Computed values

SrPdPO5 (space group C2/c) was studied in DFT (r2SCAN), where its density of states N(E) averaged over approximately EF ± 0.4 eV equals 0.448 states/eV per atom.

A Co-for-Ti substitution in TiIrSi (space group Pnma) (1 in 8) was studied in hybrid DFT (HSE06) (remark: doubtful: the cells may be in different spin or electronic states, so their differences needn't come from the stated change), where its density of states N(E) averaged over approximately EF ± 0.4 eV equals 0.275 states/eV per atom.

Within HISS, Ti2VMo5 (space group I4/mmm) is found to have a density of states N(E) averaged over approximately EF ± 0.4 eV of 0.880 states/eV per atom.

Within DFT (r2SCAN), a neutral Ru vacancy (site 4 of 4) in Ti3Ru8Al5 (space group I4mm) (32-atom cell) is found to have a density of states N(E) averaged over approximately EF ± 0.4 eV of 0.575 states/eV per atom.

Within r2SCAN+rVV10, a neutral Rh vacancy (next to 4 Mg, 6 Rh and 4 Ti) in MgTi2Rh3 (space group P4/mmm) (24-atom cell) is found to have a density of states N(E) averaged over approximately EF ± 0.4 eV of 0.718 states/eV per atom.

Within hybrid DFT (HSE06), a P-for-B substitution in Pd2B (space group Pnnm) (1 in 8) is found to have a density of states N(E) averaged over approximately EF ± 0.4 eV of 0.194 states/eV per atom.

Within MGGAC, a Pt-for-Rh substitution (12-fold site) in LaRh6Sn4 (space group P-6m2) (1 in 18) is found to have a density of states N(E) averaged over approximately EF ± 0.4 eV of 0.454 states/eV per atom.

A Si-for-Ge substitution in L12 Ni3Ge (1 in 8) was studied in DFT-PBEsol, where its density of states N(E) averaged over approximately EF ± 0.4 eV equals 0.676 states/eV per atom.

A W-for-Cr substitution in VCr2Mn3 (space group P4/mmm) (1 in 8) was studied in DFT (r2SCAN), where its density of states N(E) averaged over approximately EF ± 0.4 eV equals 1.169 states/eV per atom.

Within BEEF-vdW, Zn substituting for Pd (site 2 of 5) in Pd12AuBi3 (space group P4/mmm) (1 in 24) is found to have a density of states N(E) averaged over approximately EF ± 0.4 eV of 0.600 states/eV per atom.

A neutral V vacancy in UV2 (space group Fd-3m) (24-atom cell) was studied in PBEsol+SOC (remark: doubtful: the average over energy may be far from the value at the Fermi level itself, and can even change the other way), where its density of states N(E) averaged over approximately EF ± 0.4 eV equals 1.840 states/eV per atom.

A Sn-for-Ta substitution (site 3 of 4) in Ta4Nb2VC7 (space group R3m) (25% Sn) was studied in hybrid DFT (HSE06), where its density of states N(E) averaged over approximately EF ± 0.4 eV equals 0.221 states/eV per atom.

Within DFT (LDA), a Ni-for-Fe substitution in YFe2SiP (space group I4mm) (1 in 10) is found to have a density of states N(E) averaged over approximately EF ± 0.4 eV of 0.605 states/eV per atom.

A Ta-for-W substitution in W2MoReS8 (space group Imm2) (1 in 4) was studied in r2SCAN+rVV10 (remark: doubtful: the average over energy may be far from the value at the Fermi level itself, and can even change the other way), where its density of states N(E) averaged over approximately EF ± 0.4 eV equals 0.286 states/eV per atom.

La3CuN3 (space group P4/mmm) was studied in r2SCAN+SOC, where its density of states N(E) averaged over approximately EF ± 0.4 eV equals 0.216 states/eV per atom.

An As-for-Si substitution in Ti5Ge2Si (space group Fmmm) (1 in 4) was studied in DFT-PBEsol, where its density of states N(E) averaged over approximately EF ± 0.4 eV equals 1.024 states/eV per atom.

A neutral Mg vacancy in MgGa2 (space group Fd-3m) (48-atom cell) was studied in hybrid DFT (HSE06) (remark: doubtful), where its density of states N(E) averaged over approximately EF ± 0.4 eV equals 0.382 states/eV per atom.

Within DFT (LDA), an In-for-Sn substitution in Mg4Au2Sn (space group R-3m) (1 in 4) is found to have a density of states N(E) averaged over approximately EF ± 0.4 eV of 0.332 states/eV per atom.

Within DFT-PBEsol, a neutral N vacancy (next to 3 Hf and 3 V) in HfZr2V2N5 (space group R-3m) (40-atom cell) (remark: doubtful) is found to have a density of states N(E) averaged over approximately EF ± 0.4 eV of 0.483 states/eV per atom, a spin polarisation near the Fermi level of 6.16 %, a cell spin magnetic moment of 0.853 μB and a largest atomic spin magnetic moment of 0.998 μB.

Within HSEsol, Sc2GeSe (space group R-3m) is found to have a density of states N(E) averaged over approximately EF ± 0.4 eV of 0.148 states/eV per atom.

Within hybrid DFT (HSE06), neutral H in an interstitial position in Sr2Rh3CuGa4 (space group P-4m2) (30-atom cell) is found to have a density of states N(E) averaged over approximately EF ± 0.4 eV of 0.403 states/eV per atom.

PtAu2Sn3 (space group R-3c) was studied in DFT (LDA), where its density of states N(E) averaged over approximately EF ± 0.4 eV equals 0.386 states/eV per atom.

Neutral H in an interstitial position in rock-salt YbP (32-atom cell) was studied in OFR2, where its density of states N(E) averaged over approximately EF ± 0.4 eV equals 0.115 states/eV per atom.

LaRuFeSi2 (space group I-4m2) was studied in rSCAN, where its density of states N(E) averaged over approximately EF ± 0.4 eV equals 0.609 states/eV per atom.